Simulation summary

r2SCAN meta-GGA run on Ga3AlPAs3 (No. 156), biaxially strained by +1% in the (0001) plane finished: lowest zone-centre optic mode frequency (negative when imaginary) = 53.19 cm^-1
r2SCAN+SOC run on Si3Ge7 (No. 160) finished: average volume per atom = 21.9 Å³ per atom
DFT (PBEsol) run on ScCa2BiO6 (No. 146) finished: ΔHf = -2.52 eV per atom
MS2 run on RhNiCu6 (No. 123) finished: calculated energy band gap = 0.00 eV
DFT-LDA run on SnPbGe10 (No. 8) (remark: doubtful: it includes the strain energy of another functional's geometry) finished: alloy formation enthalpy from the P3m1 parent compounds SnGe5 and PbGe5 = 1.026 meV atom⁻¹
r2SCAN meta-GGA run on TiRhAl2 (No. 187) finished: near-Fermi-level density of states (DOS, window half-width ≈ 0.2 eV) = 0.741 states/eV per atom, average vF = 3.638 10⁵ m/s, polycrystalline shear modulus in the Voigt-Reuss-Hill approximation = 78.31 GPa, isotropic Young's modulus in the Voigt–Reuss–Hill (VRH) scheme = 198.0 GPa, elastic stiffness constant C11 = 210.1 GPa, elastic stiffness constant C12 = 78.88 GPa
AM05 run on BaSrAgBi (No. 216), +4.5% (111) biaxial strain, out-of-plane dimension fixed finished: ΔE vs. the undeformed cell = 26.66 meV atom⁻¹, half-trace of the in-plane stress tensor (compression negative) = 2.607 GPa
r2SCAN meta-GGA run on RbO2Cl (No. 63) finished: longest Cl–neighbour distance in the first coordination sphere = 1.573 Å